Simulation summary

| crystal | symmetry | system | theory | remark | result |
|---|---|---|---|---|---|
| In2AlP3 | P21 | neutral In vacancy (site 1 of 2), 24-atom cell | PBEsol | - | average outward displacement of the defect's nearest neighbors -0.179 Å; greatest distance moved by any host atom 0.302 Å |
| MoW6Ta | No. 65 | neutral v_Ta defect, 32 atoms per supercell | r²SCAN | - | average outward displacement of the defect's nearest neighbors -0.049 Å; greatest distance moved by any host atom 0.052 Å |
| GaZn2Rh4Hf | No. 123 | neutral v_Hf defect, 32 atoms per supercell | r²SCAN | - | average outward displacement of the defect's nearest neighbors -0.046 Å; greatest distance moved by any host atom 0.051 Å |
| CsAgCl3 | I4/mmm | neutral Cl vacancy (5-fold site), 40-atom cell | r²SCAN | - | average outward displacement of the defect's nearest neighbors 0.077 Å; greatest distance moved by any host atom 0.453 Å |
| Pb2UTeO8 | No. 14 | neutral v_Pb defect, 24 atoms per supercell | PBEsol | - | average outward displacement of the defect's nearest neighbors 0.145 Å; greatest distance moved by any host atom 0.581 Å |
| Mo3Ta13 | No. 38 | neutral v_Mo defect (next to 1 Mo and 7 Ta), 32 atoms per supercell | r²SCAN | - | average outward displacement of the defect's nearest neighbors -0.076 Å; greatest distance moved by any host atom 0.112 Å |
| Cu6Pt | No. 166 | neutral v_Pt defect, 28 atoms per supercell | r²SCAN | doubtful: the result may have an error that comes from the set-up or the analysis | average outward displacement of the defect's nearest neighbors -0.201 Å |
| ThNa2F6 | No. 162 | neutral v_F defect, 27 atoms per supercell | r²SCAN | - | average outward displacement of the defect's nearest neighbors 0.045 Å; greatest distance moved by any host atom 0.098 Å |
| AlZnLa | No. 44 | neutral Zn_La defect (site 1 of 2), 24 atoms per supercell | r²SCAN | - | average outward displacement of the defect's nearest neighbors -0.064 Å; greatest distance moved by any host atom 0.179 Å |
| Hf6ScN8 | No. 225 | neutral Sc_Hf defect, 30 atoms per supercell | r²SCAN | - | average outward displacement of the defect's nearest neighbors 0.021 Å; greatest distance moved by any host atom 0.033 Å |
| RuLi4H6 | No. 167 | neutral v_Ru defect, 44 atoms per supercell | r²SCAN | - | average outward displacement of the defect's nearest neighbors 0.230 Å; greatest distance moved by any host atom 0.381 Å |
| La5As4Bi | No. 139 | neutral v_La defect (next to 5 As and 1 Bi), 30 atoms per supercell | r²SCAN | - | average outward displacement of the defect's nearest neighbors -0.433 Å; greatest distance moved by any host atom 2.647 Å |